DFT results

compound & system & method & E_vac − E_VBM [eV] \\
\hline
pyrite-type FeTe2 & (001) surface plane, t_film = 12.4 Å & LDA & 4.81 \\